* Th₂Pb [I4/mcm]: DFT (r2SCAN) volume 32 Å³ per atom
* Th₂Mo₂C₃ [C2/m]: DFT (PBEsol) bulk modulus 174 GPa, shear modulus 84 GPa, Young's modulus 218 GPa